- HCOOH* dissociation to CHOH* and O* on the PhEt-covered Ru(0001) surface (1.3 PhEt/nm²), 1.59 nm² cell, PhEt: ethylbenzene: harmonic transition-state theory on optB88-vdW//rev-vdW-DF2 (remark: the same calculation in rev-vdW-DF2 missed its lab check on clean surfaces' barriers; an adsorbed state may be short-lived) log10 of the backward rate constant in s⁻¹ (300 °C, per site at unit coverages) 4.0
- Ta2AlC in P63/mmc, no. 194, Ru diffusion via vacancies, on Al's site, paired with a vacancy of Al: optB86b-vdW on r²SCAN geometries (remark: the same calculation in r2SCAN missed its lab check) activation energy of diffusion at a fixed vacancy concentration 0.95 eV
- N-for-O substitution with H introduced near the bixbyite In2O3(001)/amorphous Al2O3 heterointerface, 2.5 Å into the bixbyite In2O3 from interface 1: DFT (r2SCAN) (remark: one site in one model; the passivant doesn't stay bonded at the defect; not checked against measurements) binding energy (positive if bound) relative to a free H atom (charge +3 before and after) 2.94 eV, binding energy (positive if bound) relative to a free H atom (charge +2 before and after) 3.05 eV, binding energy (positive if bound) relative to a free H atom (Fermi level at the VBM of bixbyite In2O3) 3.51 eV
- gas-phase reaction SiMe3(nBu) → SiHMe3 + C4H8, C4H8: 1-butene: CCSD(T)//PBE0-D3(BJ) (remark: not checked against measurements) reaction enthalpy at 298 K 117.1 kJ/mol
- Re2Al in I4/mmm, no. 139, hop of a host Re atom into an adjacent Re vacancy, 3.24 Å jump with fractional vector 0, 0, 0.34: r²SCAN + a wind-force scattering model (remark: this method missed its lab check; its sign is often wrong in transition metals) electron-wind coefficient K, the wind's effective charge times the resistivity (negative if pushed along the electron flow) (current along the jump) -734 μΩ cm
- Al cluster with 5 atoms on Ir(111), lowest form found, unreacted with the surface: r²SCAN+rVV10 (remark: this method missed its lab check; a larger cell may hold a lower, longer shape) binding energy per atom against isolated adatoms (positive if bound) 0.17 eV, energy to detach one atom as an isolated adatom 0.23 eV, energy per atom relative to the bulk metal -1.19 eV, binding energy per atom against free atoms (positive if bound) 4.93 eV, energy to split into adsorbed clusters of 3 and 2 atoms 0.28 eV
- isolated N⁰–Cl⁰ atom pair, lowest electronic state found, relative to the separate atoms: scalar-relativistic LDA (remark: not checked against measurements) interaction energy (0.1 Å apart) 8938.2 eV, interaction energy (0.125 Å apart) 6282.3 eV, interaction energy (0.15 Å apart) 4649.9 eV, interaction energy (0.2 Å apart) 2793.5 eV, interaction energy (0.25 Å apart) 1784.7 eV, interaction energy (0.3 Å apart) 1184.3 eV
- methyl-functionalized amorphous SiO2 (model of SiOCH) with 2.8 Si-CH3/nm² and 1.4 OH/nm², SnCl4 adsorbed, 1.45 nm² cell: transition-state theory on ωB97M-V//r²SCAN+rVV10 (remark: not checked against measurements; one patch of a glass that a learned potential made; the slab may have a lower form) Arrhenius activation energy of molecular desorption (250 °C) 0.50 eV, log10 of the rate constant of molecular desorption in s⁻¹ (150 °C) 10.8, log10 of the rate constant of molecular desorption in s⁻¹ (250 °C) 12.0, log10 of the rate constant of molecular desorption in s⁻¹ (350 °C) 12.8